DFT results

When the reaction RhF6* → RhF5* + F* on Rh(111) precovered with 9.9 F per nm² (1.01 nm² cell) is calculated with harmonic transition-state theory on rev-vdW-DF2 (remark: this method missed its lab check on clean surfaces' barriers; any barrier to entering the layer is left out; may be too fast, as any rise to the separated fragments isn't counted), the log10(reaction probability per collision from the gas) at 300 °C, site blocking by the layer ignored is 0.0.